Calculated properties

aqueous [Zn(C2H3N4)(H2O)5]⁺, octahedral, singlet, ligand bound by 1 ring N; ligand, in any protonation state: 3-amino-1,2,4-triazole
functional: B3LYP-D4/C-PCM with 12 explicit outer waters
dav(Zn–N_ring): 2.073 Å
average Zn–Ow bond distance: 2.179 Å
nHB donated to outer-shell waters: 9
number of HOH···solute hydrogen bonds from the outer waters: 7

[Zn(C3H4N2)(OH)(H2O)3]+ in aqueous media, trigonal bipyramidal, singlet, ligand bound by 1 ring N, protonated at ring N; ligand, in any protonation state: imidazole
functional: B3LYP-D4/C-PCM with 12 explicit outer waters
dav(Zn–N_ring): 2.026 Å
average Zn–O distance to the hydroxo ligands: 1.954 Å
average Zn–Ow bond distance: 2.179 Å
nHB donated to outer-shell waters: 7
number of HOH···solute hydrogen bonds from the outer waters: 3